Simulation summary

Q: What does r²SCAN with HSE06 band edges give for the point defect Cu_Sc in GaScCu2O4 (P-3m1, #164) (remark: further charges may be stable)?
A: The unpaired electrons (charge 0) is 2, the unpaired electrons (charge -1) is 1 and the unpaired electrons (charge -2) is 0.00.

Q: What does r2SCAN meta-GGA give for a (331)-oriented surface of spinel Cr4FeCuS8 (Cr (out of 3 Cr) termination above half a layer of S, Cu, half a layer of S and 2 S, from the bulk band edges)?
A: The electron affinity is 4.33 eV.

Q: What does HSE06 hybrid DFT give for a (10-12)-oriented surface of Be2CaAs2 (P-3m1, #164) (As termination above Be, from the bulk band edges)?
A: The electron affinity is 3.26 eV.

Q: What does HSE06 hybrid DFT give for a S_O-In_Hf pair in m-HfO2 (remark: In_Hf–S_O(+7) may not be converged; a level of In_Hf–S_O may be missing; shallow levels aren't counted)?
A: The highest stable charge is 7 e.

Q: What does r²SCAN with HSE06 band edges give for the point defect H_i in RbOH·H2O (Cmc2_1, #36) (in the growth regime where the defect forms most readily)?
A: The formation energy with Fermi level at valence band top (charge +1) is -2.59 eV and the formation energy with Fermi level at valence band top (charge -1) is 5.59 eV.

Task: estimate the r2SCAN meta-GGA result for a V_Zn-Ga_Zn pair in ZnGaInO4 (P2/m, #10) (ordered alloy structure).
Answer: metastable transition level above valence band (+1/0) -0.33 eV and metastable transition level above valence band (0/-1) 0.12 eV

Task: estimate the r²SCAN with HSE06 band edges result for O on N's site in CdCN2 (R-3m) (in equilibrium with the phases into which the crystal would decompose).
Answer: formation energy with Fermi level at valence band top (charge +1) -0.78 eV and formation energy with Fermi level at valence band top (charge -1) 4.18 eV

Q: What does HSE06 hybrid DFT give for Cl on O's site in Rb2Bi2(SeO3)3F2 (Cm) (site 4b at 0.31 0.22 0.04) (remark: further charges may be stable)?
A: The transition level above valence band (+1/0) is 2.11 eV, the transition level below conduction band (+1/0) is 2.42 eV, the transition level above valence band (0/-1) is 2.68 eV and the transition level below conduction band (0/-1) is 1.84 eV.